crystal & symmetry & system & functional & remark & result \\
\hline
monoclinic hafnium oxide & P2$_{1}$/c & tantalum on the hafnium site next to nitrogen on the oxygen site, on the O site with 3 Hf neighbours at a mean 2.08 Å, net spin 0 μB at charge +2 and 1 μB at charge +1 & DD-r2SCAN & one charge is never the lowest (negative U); a lower electronic state was found; one vibration describes it poorly; such values missed their lab check & S (q = +2, from the q = +1 geometry) 32; effective phonon frequency ħΩ for charge state +2 in the +2/+1 configuration coordinate diagram 67 meV; S (q = +1, from the q = +2 geometry) 98; effective phonon frequency ħΩ for charge state +1 in the +2/+1 configuration coordinate diagram 39 meV \\
CoCp(CO)2 adsorbed on hydroxylated bixbyite In2O3(111), with 3.4 bridging OH per nm² & - & coverage 0.56 per nm², intact & HSE06-D3//r2SCAN+rVV10 & not checked against measurements; a bond of the surface opens & adsorption energy E$_{ads}$ (negative = exothermic) -1.12 eV \\
bare anatase TiO2(001) & - & etch step *TiF2 + HF(g) → *TiF2-F + H (on 1 F) (HF splitting its H-F bond; once the site has reacted with 2 HF), 1.28 nm² cell & r2SCAN+rVV10 & not checked against measurements; a barrierless path may exist; a higher saddle may lie on the way; a lower path may exist; the saddle may be that of another motion; the surface is metastable, as it has a lower form & activation barrier relative to the adsorbed state 1.40 eV; energy of the transition state relative to the isolated reactants 0.56 eV \\
ZnTe:P (F-43m, N_P = 5.6×10²⁰ cm⁻³, 3.12% of Te sites) & - & periodic array of neutral dopants, at the undoped r2SCAN+rVV10 lattice, no spin-orbit coupling & DFT (r2SCAN) & not checked against measurements & depth of E$_{F}$ below the valence-band edge for rigid undoped-host bands with the same hole count 0.160 eV; g(E$_{F}$) of the undoped host in the rigid-band model at equal hole concentration 5.3e+21 per eV per cm³ \\
freestanding Hf$_{0.5}$Zr$_{0.5}$O$_{2}$ membrane with (010) faces and 6 cation layers, derived from the polar oIII polymorph (Pca2_1) & - & polar axis c, Hf and Zr in alternate planes, 2×1 cell, bare, doped with 1 Ti for Hf per 53 Å² cell, dopants in the outermost cation layer & PBEsol on r2SCAN+rVV10 geometries & the same calculation in r2SCAN+rVV10 missed its lab check & E$_{seg}$ (vs. middle of the film, negative = favorable) -0.666 eV per Ti \\
an O vacancy with added Se near the interface of amorphous SiO2 on amorphous InGaZnO4 & - & 0.8 Å into the amorphous InGaZnO4 from interface 1 & TASK & one site in one model; the glass itself may hold the carrier; the same calculation in HSE06 missed its lab check & (+2/0) charge transition level above the a-InGaZnO$_{4}$ VBM 0.91 eV \\
melt-quenched amorphous InGaZnO$_{4}$ (quench rate 270 K/ps) & - & Zn atom (with a share of the trapped electrons; neighbours O at 1.91 and 1.93 Å; nearest metal In at 2.61 Å; 1.48 Å from the defect) at an O vacancy with one H 3.6 Å away (charge -1; as H on metal; the missing O was bonded to 2 In and 1 Ga; the metals nearest to the vacant site are Zn at 1.5 Å, In at 1.9 Å, Zn at 2.1 Å, Zn at 2.6 Å and Ga at 3.0 Å) & DFT (r2SCAN) & such values missed their lab check; a learned potential made the glass; metals trap two of the electrons, and in HSE06 such forms are almost never as stable as charge +1; includes a lasting rearrangement of the glass & ⁶⁷Zn NMR quadrupolar coupling parameter C_Q 43.3 MHz; asymmetry parameter η of the electric field gradient tensor 0.25 \\
single V adatom on uncoated TaC(100) & - & - & transition-state theory on rev-vdW-DF2 with r2SCAN+rVV10's prefactor & the same calculation in r2SCAN+rVV10 missed its lab check on barriers & hopping rate per path in the easiest direction at 25 °C 3.2e+08 s⁻¹; hopping rate per path in the easiest direction at 100 °C 1.5e+09 s⁻¹; hopping rate per path in the easiest direction at 250 °C 8.6e+09 s⁻¹; hopping rate per path in the easiest direction at 400 °C 2.3e+10 s⁻¹ \\